Simulation summary

Calculations on ordered MgS₀.₈Te₀.₂ (I4̄m2, no. 119) ((001)-plane biaxial strain: -2%) with DFT-PBEsol yield an elastic strain energy of 2.598 meV/atom and a direction-averaged in-plane stress σip (positive for tension) of -0.881 GPa.
With MACE-MPA-0 (machine-learned potential), we obtain for CoAuCu (P3m1) (+3% biaxial strain in the (11-20) plane) an elastic strain energy of 16.54 meV/atom and a direction-averaged in-plane stress σip (positive for tension) of 6.115 GPa.
Calculations on zinc metatitanate (P1̄, no. 2) ((001)-plane biaxial strain: -1%) with rigid-ion Morse (force field) yield an elastic strain energy of 1.129 meV/atom and a direction-averaged in-plane stress σip (positive for tension) of -1.294 GPa.
Calculations on MgSn4Se5 (R-3m) (+1% biaxial strain in the (0001) plane) with PET-OMat-S (machine-learned potential) yield an elastic strain energy of 0.945 meV/atom and a direction-averaged in-plane stress σip (positive for tension) of 0.570 GPa.
With DFT-r2SCAN, we obtain for the cadmium mercury zinc telluride Cd₃HgZn₂Te₆ (Cm, no. 8) (+3% (100) biaxial strain, out-of-plane dimension fixed) an elastic strain energy of 15.83 meV/atom and a direction-averaged in-plane stress σip (positive for tension) of 2.404 GPa.
Calculations on AsSeCl (P3m1, no. 156) ((0001)-plane biaxial strain: +1.5%) with vdW-DF-C09 yield an elastic strain energy of 3.275 meV/atom and a direction-averaged in-plane stress σip (positive for tension) of 1.484 GPa.
With r2SCAN-L, we obtain for intermetallic PtIr₂Cu₃ (P6̄m2, no. 187) ((0001)-plane biaxial strain: +2.25%) (remark: doubtful) an elastic strain energy of 16.42 meV/atom.
With SevenNet-l3i5 (machine-learned potential), we obtain for Heusler AlCo₂Ti (Fm3̄m, no. 225) (ε_[110] = -1%, uniaxial) an elastic strain energy of 0.475 meV/atom and a uniaxial stress (tension positive) of -1.189 GPa.
Calculations on Li5HF4 (R-3m) (+3% biaxial strain in the (0001) plane) with r2SCAN+rVV10 yield an elastic strain energy of 7.162 meV/atom and a direction-averaged in-plane stress σip (positive for tension) of 4.580 GPa.
Calculations on wurtzite boron phosphide ((101̄0)-plane biaxial strain: +0.5%) with TM yield an elastic strain energy of 0.774 meV/atom and a direction-averaged in-plane stress σip (positive for tension) of 2.280 GPa.
With DFT-r2SCAN, we obtain for TlScLi₂S₂Se₂ (P1, no. 1) (ε_[010] = -1.5%, uniaxial) an elastic strain energy of 0.332 meV/atom and a uniaxial stress (tension positive) of -0.283 GPa.
With TM, we obtain for the hafnium telluride HfTe (I4₁md, no. 109) (+6.75% [110]/[001] shear strain) an elastic strain energy of 17.60 meV/atom and a shear stress τ of 3.786 GPa.
With DFT-r2SCAN, we obtain for SnCdCuAgSeS₃ (P1, no. 1) (+3% (010) biaxial strain, out-of-plane dimension fixed) an elastic strain energy of 16.71 meV/atom and a direction-averaged in-plane stress σip (positive for tension) of 3.543 GPa.
Calculations on Na2PbI4 (Cmmm) (+2.4% biaxial strain in the (001) plane, other dimensions held) with DFT (LDA) yield an elastic strain energy of 4.004 meV/atom and a direction-averaged in-plane stress σip (positive for tension) of 0.715 GPa.
With DFT-r2SCAN, we obtain for the indium aluminum phosphide InAl₂P₃ (Imm2, no. 44) (+2.4% (001) biaxial strain, out-of-plane dimension fixed) an elastic strain energy of 14.05 meV/atom and a direction-averaged in-plane stress σip (positive for tension) of 4.070 GPa.
Calculations on the lanthanum indium fluoride LaInF₆ (Fm3̄m, no. 225) ((001)-plane biaxial strain: -1%) with WC yield an elastic strain energy of 2.833 meV/atom and a direction-averaged in-plane stress σip (positive for tension) of -2.152 GPa.